DFT results

Crystal & Case & Functional & Remark & Result \\
\hline
bare SnO$_{2}$(110) in the rutile structure & ordered monolayer of the carboxylic acid C9H18O2 (R-COOH → RCOO* + H*, R = octyl, H* on a surface anion) & rev-vdW-DF2 & not checked against measurements; sensitive to the slab's thickness; a small difference, which magnifies errors; at one density or more, not every molecule is bonded to the surface; at one density or more, protons moved, so the layer isn't quite the equation's product & reaction energy per added molecule (on going from 3.11 to 4.66 per nm², negative if favourable) -1.4 eV \\
pristine (10$\bar{1}$0) face of AlN & ordered monolayer of the phosphonic acid C11H23O3P (R-PO(OH)2 → RPO3H* + H*, R = undec-10-enyl, H* on a surface anion) & BEEF-vdW on rev-vdW-DF2 geometries & not checked against measurements; a small difference, which magnifies errors; at one density or more, protons moved, so the layer isn't quite the equation's product & reaction energy per added molecule (on going from 2.59 to 3.24 per nm², negative if favourable) -7.1 eV \\
anatase-type TiO$_{2}$ with a clean exposed (101) plane & ordered monolayer of the alcohol C8H18O (R-OH → RO* + H*, R = octyl, H* on a surface anion) & BEEF-vdW on rev-vdW-DF2 geometries & not checked against measurements; a small difference, which magnifies errors; at one density or more, protons moved, so the layer isn't quite the equation's product & reaction energy per added molecule (on going from 2.58 to 3.45 per nm², negative if favourable) -1.2 eV; reaction energy per added molecule (on going from 3.45 to 5.17 per nm², negative if favourable) -0.9 eV \\
pristine (110) face of NiAl & ordered monolayer of the thiol C2H6S (R-SH → RS* + ½ H2, R = ethyl) & r²SCAN+rVV10 on rev-vdW-DF2 geometries & not checked against measurements; a small difference, which magnifies errors & reaction energy per added molecule (on going from 3.46 to 4.33 per nm², negative if favourable) -0.9 eV \\
Mo(110) (clean surface) & ordered monolayer of the phosphonic acid C7H9O3P (R-PO(OH)2 → RPO3H* + ½ H2, R = benzyl) & optB88-vdW on rev-vdW-DF2 geometries & not checked against measurements; a small difference, which magnifies errors & reaction energy per added molecule (on going from 3.58 to 4.09 per nm², negative if favourable) -4.4 eV; reaction energy per added molecule (on going from 4.09 to 4.77 per nm², negative if favourable) -2.1 eV \\
W(110) (clean surface) & ordered monolayer of the carboxylic acid C13H26O2 (R-COOH → RCOO* + ½ H2, R = dodecyl) & BEEF-vdW on rev-vdW-DF2 geometries & not checked against measurements; a small difference, which magnifies errors; at one density or more, a carboxylate has bent over, and binds through its carbon too & reaction energy per added molecule (on going from 4.04 to 4.72 per nm², negative if favourable) -0.4 eV \\
pristine (100) face of TiN & ordered monolayer of the sulfonic acid C8H18O3S (R-SO3H → RSO3* + ½ H2, R = octyl) & rev-vdW-DF2 & not checked against measurements; a small difference, which magnifies errors & reaction energy per added molecule (on going from 3.20 to 3.74 per nm², negative if favourable) -2.6 eV; reaction energy per added molecule (on going from 3.74 to 4.48 per nm², negative if favourable) -3.4 eV \\
Si(111), with one OH on each top Si atom & ordered monolayer of the aminosilane C12H29NSi (O-H* + R-SiMe2(NMe2) → O-SiMe2R* + HNMe2, R = octyl) & optB88-vdW on rev-vdW-DF2 geometries & not checked against measurements; a small difference, which magnifies errors & reaction energy per added molecule (on going from 2.23 to 2.61 per nm², negative if favourable) -1.8 eV \\
bare CoSi2(111), ending in a Si-Co-Si trilayer & ordered monolayer of the thiol C18H38S (R-SH → RS* + ½ H2, R = octadecyl) & r²SCAN+rVV10 on rev-vdW-DF2 geometries & not checked against measurements; a small difference, which magnifies errors & reaction energy per added molecule (on going from 3.28 to 4.10 per nm², negative if favourable) -2.5 eV; reaction energy per added molecule (on going from 4.10 to 5.47 per nm², negative if favourable) 2.0 eV \\
Co(0001) (clean surface) & ordered monolayer of the carboxylic acid C8H8O2 (R-COOH → RCOO* + ½ H2, R = benzyl) & rev-vdW-DF2 & not checked against measurements; a small difference, which magnifies errors & reaction energy per added molecule (on going from 3.17 to 3.81 per nm², negative if favourable) -1.8 eV; reaction energy per added molecule (on going from 3.81 to 4.76 per nm², negative if favourable) -1.0 eV \\
bare tetragonal SrTiO3(001), SrO-ended & ordered monolayer of the amine C6H7N (R-NH2 → RNH2*, R = phenyl) & optB88-vdW on rev-vdW-DF2 geometries & not checked against measurements; a small difference, which magnifies errors; at one density or more, protons moved, so the layer isn't quite the equation's product & reaction energy per added molecule (on going from 2.20 to 3.30 per nm², negative if favourable) -1.1 eV; reaction energy per added molecule (on going from 3.30 to 4.95 per nm², negative if favourable) -1.1 eV \\
Ag(111) (clean surface) & ordered monolayer of the amine C10H6F17N (R-NH2 → RNH2*, R = 1H,1H,2H,2H-perfluorodecyl) & BEEF-vdW on rev-vdW-DF2 geometries & not checked against measurements; a small difference, which magnifies errors & reaction energy per added molecule (on going from 2.32 to 2.78 per nm², negative if favourable) -0.9 eV; reaction energy per added molecule (on going from 2.78 to 3.47 per nm², negative if favourable) -1.6 eV \\